Calculated properties

Ag₂MnSnTe₄ (I4̄2m, #121) by r2SCAN+rVV10 shifted to the HSE06 gap → calculated absorption onset relative to the band gap 0.04 eV, direct absorption onset at α = 10 μm⁻¹ 1.51 eV, absorption coefficient at 589 nm from direct transitions 14 per μm, ideal solar cell efficiency for a 0.5 μm thick absorber with direct absorption only 24.5 %
Cs₃KAg₂Sb₂ (Pm, #6) by r2SCAN+rVV10 shifted to the HSE06 gap → calculated absorption onset relative to the band gap 0.23 eV, direct absorption onset at α = 10 μm⁻¹ 2.36 eV, absorption coefficient at 589 nm from direct transitions 1.5 per μm, ideal solar cell efficiency for a 0.5 μm thick absorber with direct absorption only 22.1 %
KSnAsS₅ (Pbam, #55) by r2SCAN+rVV10 shifted to the HSE06 gap → calculated absorption onset relative to the band gap 0.06 eV, direct absorption onset at α = 10 μm⁻¹ 2.97 eV, absorption coefficient at 589 nm from direct transitions 0.00 per μm, ideal solar cell efficiency for a 0.5 μm thick absorber with direct absorption only 9.0 %
Sr3CaMnTi3O12 (Pma2) by r2SCAN+U shifted to the HSE06 gap → calculated absorption onset relative to the band gap 0.36 eV, direct absorption onset at α = 10 μm⁻¹ 3.77 eV, absorption coefficient at 589 nm from direct transitions 0.00 per μm, ideal solar cell efficiency for a 0.5 μm thick absorber with direct absorption only 6.2 %